Computed values

The (1 1 0) surface of CaMgLa2 (space group P4/mmm) (8.5 Å film) was studied in GGA-PBEsol, where its γ_surf equals 0.76 J/m2. The (10-10) surface of Mg2Au4CuSn (space group R-3m) (5.3 Å film) was studied in r2SCAN meta-GGA, where its γ_surf equals 0.75 J/m2. The (1 1 0) surface of Ru2NiAl2 (space group I4mm) (8.3 Å film) was studied in PET-OMat-S (machine-learned potential), where its γ_surf equals 1.87 J/m2. Within PET-OMAD-S (machine-learned potential), the (0 0 1) surface of ordered Sb2Se1.5Te1.5 (space group Immm) (10.8 Å film) is found to have a γ_surf of 0.19 J/m2. The (1 0 0) surface of scandium tantalate (ScTaO4) (space group Pmn21) (3.9 Å film) was studied in HSE06 hybrid DFT, where its γ_surf equals 0.48 J/m2. The (11-20) surface of ordered InP0.25As0.75 (space group R-3m) (5.9 Å film) was studied in DFT-LDA (remark: doubtful: it includes the strain energy of another functional's geometry), where its γ_surf equals 0.85 J/m2. Within vdW-DF-cx, the (0 0 1) surface of CaMg4Au2 (space group P42/mnm) (11.1 Å film) (remark: doubtful: it includes the strain energy of another functional's geometry) is found to have a γ_surf of 1.17 J/m2. The (001) surface of YIrO4 (space group P21/c) (10.8 Å film) was studied in r2SCAN meta-GGA, where its γ_surf equals 1.34 J/m2. Within HSE06 hybrid DFT, the (11-20) surface of Ga4N3P (space group R3m) (8.3 Å film) (remark: doubtful: it includes the strain energy of another functional's geometry) is found to have a γ_surf of 0.82 J/m2. Within GGA-PBEsol, the (010) surface of In2Al2AsSb3 (space group P1) (4.4 Å film) is found to have a γ_surf of 0.45 J/m2. Within SevenNet-l3i5+D3(BJ) (machine-learned potential), the (11-20) surface of NaBeSb (space group P63/mmc) (6.2 Å film) is found to have a γ_surf of 0.98 J/m2. Within SevenNet-0 (machine-learned potential), the (0 1 0) surface of BaNiGe (space group Pnma) (4.2 Å film) is found to have a γ_surf of 0.83 J/m2. The (0 0 1) surface of ScAsSe (space group Pnma) (13.6 Å film) was studied in PET-OMAD-S (machine-learned potential), where its γ_surf equals 0.87 J/m2. Within r2SCAN meta-GGA, the (0 0 1) surface of mercury selenide (HgSe) (space group Pmmn) (6.4 Å film) (remark: doubtful: it includes the strain energy of another functional's geometry) is found to have a γ_surf of 0.30 J/m2. Within PET-OMat-S (machine-learned potential), the (11-20) surface of NaIBr2 (space group P63/mmc) (4.6 Å film) is found to have a γ_surf of 0.05 J/m2. Within SevenNet-0 (machine-learned potential), the (10-10) surface of Co2AuCuSn4 (space group P-3m1) (10.5 Å film) is found to have a γ_surf of 0.79 J/m2.